rhombohedral RuCoSi4 (R-3m) by r²SCAN+rVV10 -> density of states within about 0.2 eV of the Fermi level 0.312 states/eV per atom
orthorhombic V2H (C222) by PBE+U -> density of states within about 0.2 eV of the Fermi level 0.677 states/eV per atom, mean Fermi velocity 3.330 10⁵ m/s
MoGeSi (P4/mmm), +0.75% biaxial strain in the (001) plane by DFT (PBEsol) -> density of states within about 0.2 eV of the Fermi level 0.140 states/eV per atom, energy relative to the unstrained cell 1.970 meV/atom, mean in-plane stress, positive in tension 3.290 GPa
Au3Cu3Sn2 (P-6m2) by DFT (PBE) -> density of states within about 0.2 eV of the Fermi level 0.287 states/eV per atom
rhombohedral HfWCSi (R3m), (0001) biaxial strain, ε = +1.6% by WC -> density of states within about 0.2 eV of the Fermi level 0.223 states/eV per atom, mean Fermi velocity 3.416 10⁵ m/s
hexagonal TaNb3N4 (P-6m2), +1.5% biaxial (10-10) strain at constant perpendicular cell length by DFT (PBEsol) -> density of states within about 0.2 eV of the Fermi level 0.199 states/eV per atom, energy relative to the unstrained cell 11.54 meV/atom, mean in-plane stress, positive in tension 11.63 GPa
monoclinic Ag2NiSn (Pm), (001) biaxial strain, ε = +0.75% by PW91 -> density of states within about 0.2 eV of the Fermi level 0.489 states/eV per atom, energy relative to the unstrained cell 0.747 meV/atom, mean in-plane stress, positive in tension 0.783 GPa
CoNiAs2 (P-3m1), -2.4% uniaxial strain along [11-20] by DFT (PBE) -> density of states within about 0.2 eV of the Fermi level 0.673 states/eV per atom, mean Fermi velocity 4.318 10⁵ m/s, energy relative to the unstrained cell 3.146 meV/atom, uniaxial stress, positive in tension -3.021 GPa